DFT results

Q: What does r²SCAN give for Sr4SeTe3 [Cmmm]?
A: The density is 4.678 g/cm³, the mean distance to the nearest neighbour is 3.269 Å, the lattice constant a is 9.348 Å, the lattice constant b is 13.21 Å, the lattice constant c is 4.669 Å and the mean distance from the Sr site to its 6 nearest neighbours is 3.304 Å.

Q: What does r²SCAN+D3(BJ) give for triclinic AsOF [P-1]?
A: The density is 3.935 g/cm³, the mean distance to the nearest neighbour is 1.783 Å, the shortest distance from F to its first shell of neighbours is 1.775 Å and the longest distance from F to its first shell of neighbours is 1.775 Å.

Task: estimate the r²SCAN result for tetragonal AgPdZn2 [P4/mmm].
Answer: density 9.772 g/cm³, mean distance to the nearest neighbour 2.673 Å, lattice constant a 4.270 Å, lattice constant c 3.216 Å and mean distance from the Ag site to its 8 nearest neighbours 2.673 Å

Q: What does r²SCAN give for cubic NbRh2Zn [Fm-3m]?
A: The density is 10.32 g/cm³, the mean distance to the nearest neighbour is 2.669 Å, the lattice constant a is 6.164 Å and the mean distance from the Nb site to its 8 nearest neighbours is 2.669 Å.